We ran DFT (r2SCAN) on As₂Na₂NiRu [P4/nmm, tetragonal] and found that its net magnetic moment is 0.00 μB per atom.